Calculated properties

| compound | system | theory | Bader charge of Co (ground state) [e] | Bader charge of Co (with the core hole, counting its charge) [e] | local spin moment of Co (ground state) [μB] | local spin moment of Co (with the core hole) [μB] | range of the initial-state Co 2p3/2 shifts over the like atoms (highest less lowest) [eV] |
|---|---|---|---|---|---|---|---|
| adsorbate-free Co(0001) | surface Co atom (bonded to 9 Co, and to Cl and W of the adsorbate; 0.2 Å above the adsorbate-free surface's top heavy atom; one of 3 alike) beside intact adsorbed WCl5, 1.19 nm⁻² coverage | r2SCAN on r2SCAN+rVV10 geometries | 0.10 | 0.00 | 1.74 | 0.42 | 0.06 |